## Co7Ni5 (Pmm2, No. 25)
PBEsol results
density of states N(E) averaged over approximately E_F ± 0.4 eV: 1.137 states/eV per atom
spin polarization ratio near the Fermi energy: -62.43 %
max. atomic spin moment m_s: 1.699 Bohr magnetons

## TiCuAl5 (R3m, No. 160), neutral interstitial O atom, 28-atom simulation cell
PBEsol results
density of states N(E) averaged over approximately E_F ± 0.4 eV: 0.546 states/eV per atom

## Mo2Ga2C (P63/mmc, No. 194)
SG4 results
density of states N(E) averaged over approximately E_F ± 0.4 eV: 0.434 states/eV per atom

## La2Pd4BiSb3 (P-4m2, No. 115)
HSE06 results
density of states N(E) averaged over approximately E_F ± 0.4 eV: 0.330 states/eV per atom

## TiSi (Cmmm, No. 65), neutral vacant Si site, 32-atom simulation cell
r2SCAN results
density of states N(E) averaged over approximately E_F ± 0.4 eV: 0.606 states/eV per atom

## Sc9Hf6AsN11 (Cm, No. 8)
BEEF-vdW results
density of states N(E) averaged over approximately E_F ± 0.4 eV: 0.346 states/eV per atom

## AgSO4 (P-1), neutral O vacancy (site 2 of 4), 36-atom cell
HSE06 results
density of states N(E) averaged over approximately E_F ± 0.4 eV: 0.234 states/eV per atom

## Yb2MnSe4 (Fd-3m, No. 227)
r2SCAN results
remark: 4f moments left out
density of states N(E) averaged over approximately E_F ± 0.4 eV: 0.004 states/eV per atom
max. atomic spin moment m_s: 4.315 Bohr magnetons

## Fe3Ni5 (Cmmm), Ru substituting for Fe (next to 4 Fe and 8 Ni), 1 in 12
PBEsol results
density of states N(E) averaged over approximately E_F ± 0.4 eV: 0.931 states/eV per atom
spin polarization ratio near the Fermi energy: -38.38 %
total spin magnetic moment of the cell: 42.25 Bohr magnetons
max. atomic spin moment m_s: 2.748 Bohr magnetons

## phi-AgIn2, Cd replacing Ag, dopant: Cd, 12.5%
r2SCAN results
density of states N(E) averaged over approximately E_F ± 0.4 eV: 0.370 states/eV per atom

## PtCu3Al3 (R3m), Hg substituting for Al (next to 9 Al and 3 Pt), 1 in 12
r2SCAN results
density of states N(E) averaged over approximately E_F ± 0.4 eV: 0.331 states/eV per atom

## Ca4Pd3Cu (Pmm2, No. 25)
PBEsol results
density of states N(E) averaged over approximately E_F ± 0.4 eV: 0.369 states/eV per atom

## Ti4AlSiC2 (P-6m2, No. 187), neutral native C interstitial, 32-atom simulation cell
PBEsol results
density of states N(E) averaged over approximately E_F ± 0.4 eV: 0.428 states/eV per atom

## Ga3N2As (P3m1), neutral As vacancy (site 1 of 2), 36-atom cell
GAM results
density of states N(E) averaged over approximately E_F ± 0.4 eV: 0.067 states/eV per atom

## CoCu2Al4 (C2/m), Ag substituting for Cu, 1 in 10
PBEsol results
density of states N(E) averaged over approximately E_F ± 0.4 eV: 0.552 states/eV per atom

## LaSnBi2 (P4/mmm, No. 123), neutral native Sn interstitial, 32-atom simulation cell
r2SCAN+SOC results
density of states N(E) averaged over approximately E_F ± 0.4 eV: 0.535 states/eV per atom

## RhCo6Pt (P4/mmm, No. 123), neutral vacant Rh site, 32-atom simulation cell
PBEsol results
density of states N(E) averaged over approximately E_F ± 0.4 eV: 1.253 states/eV per atom
spin polarization ratio near the Fermi energy: -51.49 %
total spin magnetic moment of the cell: 45.15 Bohr magnetons
max. atomic spin moment m_s: 1.814 Bohr magnetons

## ordered Sc2Hf0.5Ti1.5Ir3 (Cm, No. 8)
PBEsol results
density of states N(E) averaged over approximately E_F ± 0.4 eV: 0.472 states/eV per atom
Sc2Hf2Ir3–Sc2Ti2Ir3 mixing energy (R-3m endmembers as reference): 8.930 meV atom⁻¹

## Pd5Se8 (I-4m2), neutral Se interstitial, 26-atom cell
HSEsol results
density of states N(E) averaged over approximately E_F ± 0.4 eV: 0.301 states/eV per atom

## Hf5TiC3N3 (P3m1), B substituting for N (site 2 of 3), 1 in 9
PBEsol results
density of states N(E) averaged over approximately E_F ± 0.4 eV: 0.234 states/eV per atom

## La3PdSn3Ge2 (P31m, No. 157), neutral Pd antisite on the Ge site, 27-atom simulation cell
PBEsol results
density of states N(E) averaged over approximately E_F ± 0.4 eV: 0.580 states/eV per atom

## ZrTi2TaN4 (P2/m), Sb substituting for Ta, 1 in 4
HSE06 results
density of states N(E) averaged over approximately E_F ± 0.4 eV: 0.311 states/eV per atom

## Pd5PtPb14 (I4mm, No. 107)
PBEsol results
density of states N(E) averaged over approximately E_F ± 0.4 eV: 0.498 states/eV per atom

## ZrCuGe (I4/mmm), In substituting for Ge, 1 in 10
HSE06 results
density of states N(E) averaged over approximately E_F ± 0.4 eV: 0.277 states/eV per atom

## ordered Hf0.25Zr0.25Ti0.5N (R-3m, No. 166)
PBEsol results
density of states N(E) averaged over approximately E_F ± 0.4 eV: 0.375 states/eV per atom

## V2Pd (Fd-3m, No. 227), neutral interstitial H atom, 24-atom simulation cell
optB88-vdW results
density of states N(E) averaged over approximately E_F ± 0.4 eV: 0.915 states/eV per atom

## Mg14CuBi (P-6m2, No. 187), Li replacing Mg (next to 12 Mg), 1-in-28 replacement
PBEsol results
density of states N(E) averaged over approximately E_F ± 0.4 eV: 0.414 states/eV per atom

## MgMo2Si2 (P4/mbm, No. 127), neutral vacant Mo site, 30-atom simulation cell
r2SCAN results
density of states N(E) averaged over approximately E_F ± 0.4 eV: 0.287 states/eV per atom

## Nb2PdSi2 (P4/mbm, No. 127), Hf replacing Nb, 1-in-12 replacement
r2SCAN results
density of states N(E) averaged over approximately E_F ± 0.4 eV: 0.509 states/eV per atom

## Cu2PSe4 (I-42m), Te substituting for Se, 1 in 20
PBEsol results
density of states N(E) averaged over approximately E_F ± 0.4 eV: 0.578 states/eV per atom

## La3InO (R-3m, No. 166), Tl replacing In, 1-in-7 replacement
HSE06 results
density of states N(E) averaged over approximately E_F ± 0.4 eV: 0.523 states/eV per atom

## NbRu2Al (Fm-3m, No. 225), Ge replacing Al, 1-in-8 replacement
r2SCAN+rVV10+SOC results
density of states N(E) averaged over approximately E_F ± 0.4 eV: 0.294 states/eV per atom